Computed values

rev-vdW-DF2 predicts that a (110)-oriented Mo2V9 surface [C2/m] (7.9 Å thick film) (remark: doubtful: it includes the strain energy of another functional's geometry) has a surface energy σ of 3.05 J m-2.

PBEsol+D3(BJ) gives the (100) surface of Mg2CuInS4 [I-42m] (5.6 Å film) (remark: doubtful: it includes the strain energy of another functional's geometry) a surface energy σ of 1.35 J m-2.

BEEF-vdW predicts that the (100) surface of ScPd2In7 [I4/mmm] (4.5 Å film) (remark: doubtful: it includes the strain energy of another functional's geometry) has a surface energy σ of 0.71 J m-2.

PBEsol gives a (110)-oriented HfSc2Mg surface [P4/mmm] (11.3 Å thick film) a surface energy σ of 1.33 J m-2.

SevenNet-l3i5 (machine-learned potential) predicts that a (100)-oriented CuAg2SbTe4 surface [I-42m] (12.4 Å thick film) has a surface energy σ of 0.26 J m-2.

HSE06 gives a (010)-oriented MoTa2Zr2C5 surface [Imm2] (9.0 Å thick film) (remark: doubtful: it includes the strain energy of another functional's geometry) a surface energy σ of 1.51 J m-2.

HSE06 gives the (100) surface of CoCu4Al5 [C2/m] (15.0 Å film) (remark: doubtful: it includes the strain energy of another functional's geometry) a surface energy σ of 1.63 J m-2.

HSE06 predicts that a (110)-oriented AlZr4 surface [I4/m] (9.9 Å thick film) (remark: doubtful: it includes the strain energy of another functional's geometry) has a surface energy σ of 2.08 J m-2.

HSE06 predicts that a (110)-oriented MgSrBa2 surface [P4/mmm] (12.2 Å thick film) (remark: doubtful: it includes the strain energy of another functional's geometry) has a surface energy σ of 0.36 J m-2.

PBEsol predicts that a (101)-oriented rutile SnO2 surface [P42/mnm] (5.3 Å thick film) has a surface energy σ of 1.46 J m-2.

optB86b-vdW predicts that the (110) surface of LaSb [P4/mmm] (14.6 Å film) has a surface energy σ of 0.88 J m-2.

r2SCAN+D4 gives a (110)-oriented CdSiP2 chalcopyrite surface (18.0 Å thick film) (remark: doubtful: it includes the strain energy of another functional's geometry) a surface energy σ of 0.93 J m-2.

PET-OMat-S (machine-learned potential) gives a (101)-oriented HgTi surface [P4/mmm] (14.4 Å thick film) a surface energy σ of 1.08 J m-2.

r2SCAN gives a (010)-oriented NiB surface [Pnma] (8.9 Å thick film) a surface energy σ of 2.64 J m-2.

PET-OMat-S (machine-learned potential) predicts that the (110) surface of Zr2CrZn [P4/mmm] (9.2 Å film) has a surface energy σ of 1.55 J m-2.

optB88-vdW gives a (11-20)-oriented AuPd2Pt surface [R-3m] (11.1 Å thick film) (remark: doubtful: it includes the strain energy of another functional's geometry) a surface energy σ of 1.76 J m-2.

PET-OMat-S+D3(BJ) (machine-learned potential) gives a (11-20)-oriented Hg3S2Se surface [P3m1] (6.3 Å thick film) a surface energy σ of 0.36 J m-2.

PET-OMat-S (machine-learned potential) gives a (100)-oriented PdRhAs surface [P4/nmm] (5.8 Å thick film) a surface energy σ of 1.12 J m-2.

LDA predicts that the (11-20) surface of MgAu2ZnAl [P3m1] (8.9 Å film) (remark: doubtful: it includes the strain energy of another functional's geometry) has a surface energy σ of 1.26 J m-2.

r2SCAN predicts that a (010)-oriented GaFe2Mn surface [Immm] (10.0 Å thick film) has a surface energy σ of 1.80 J m-2.

HSE06 gives a (100)-oriented TlHgCl surface [P4/nmm] (4.4 Å thick film) (remark: doubtful: it includes the strain energy of another functional's geometry) a surface energy σ of 0.09 J m-2.

PBEsol predicts that a (11-20)-oriented SnPdAg2 surface [P-6m2] (4.5 Å thick film) has a surface energy σ of 0.86 J m-2.

r2SCAN+SOC predicts that the (110) surface of Y4Au3Zn [P4/mmm] (12.6 Å film) (remark: doubtful: it includes the strain energy of another functional's geometry) has a surface energy σ of 1.11 J m-2.

HSE06 gives the (11-20) surface of ScSe [P-6m2] (12.6 Å film) (remark: doubtful: it includes the strain energy of another functional's geometry) a surface energy σ of 0.71 J m-2.

HSE06 gives a (11-20)-oriented PdScSi surface [P-6m2] (6.3 Å thick film) (remark: doubtful: it includes the strain energy of another functional's geometry) a surface energy σ of 1.71 J m-2.

LDA gives a (100)-oriented NiMgP surface [P4/nmm] (11.3 Å thick film) (remark: doubtful: it includes the strain energy of another functional's geometry) a surface energy σ of 1.31 J m-2.

PET-OMAD-S (machine-learned potential) gives a (110)-oriented ordered MgIn0.75Ga0.25 surface [P4/mmm] (11.3 Å thick film) a surface energy σ of 0.60 J m-2.

r2SCAN gives the (100) surface of CoTi2Si2 [P4/mbm] (8.8 Å film) a surface energy σ of 2.42 J m-2.

PET-MAD-S 1.6 (machine-learned potential) gives a (100)-oriented Ga5ZnLa6 surface [Immm] (7.9 Å thick film) a surface energy σ of 0.86 J m-2.

r2SCAN predicts that a (11-20)-oriented SnVO2 surface [R-3m] (4.6 Å thick film) has a surface energy σ of 1.08 J m-2.

HSE06 gives a (100)-oriented Ga2Ta4C surface [Pbam] (10.8 Å thick film) (remark: doubtful: it includes the strain energy of another functional's geometry) a surface energy σ of 2.74 J m-2.

LDA gives a (001)-oriented PbO2 surface [Pnnm] (8.5 Å thick film) a surface energy σ of 1.76 J m-2.